compound	case	functional	remark	core-level Si 2p3/2 binding-energy shift (relative to Si bonded to H and 3 N in gaseous SiH(NMe2)3) [eV]	initial-state part of the Si 2p3/2 shift (relative to Si bonded to H and 3 N in gaseous SiH(NMe2)3) [eV]	final-state (screening) part of the Si 2p3/2 shift (relative to Si bonded to H and 3 N in gaseous SiH(NMe2)3) [eV]
α-cristobalite SiO$_2$(101) surface with 4.9 single silanol groups per nm²	Si atom (in a molecule with no bond to the surface; bonded to H and 3 N) of intact adsorbed SiH(NMe2)3, adsorbed at an areal density of 0.61/nm²	r2SCAN ΔSCF on r2SCAN+rVV10 geometries	not checked against measurements	0.07	0.69	-0.62